Computed values

MoNaP2O7 (space group P2_1/c, No. 14) was studied in r2SCAN+U, where its C46 equals -14.1 GPa.

PdCu2Cs2Br6 (space group C2/m, No. 12) was studied in r2SCAN+rVV10, where its Cu NQCC (absolute value) equals 47.7 MHz and its max. NQR freq. (Cu) equals 24.0 MHz.

Within DFT-r2SCAN, Sc4AsO2 (space group Cccm, No. 66) is found to have an E_f of -2.20 eV atom⁻¹.

Within DFT-r2SCAN, PuPm2Sr3N6 (space group C2/m, No. 12) is found to have a hole effective mass at 11° from [10−1] of 0.55 mₑ, a hole effective mass at 12° from [101] of 1.3 mₑ and a hole effective mass along [010] of 1.5 mₑ.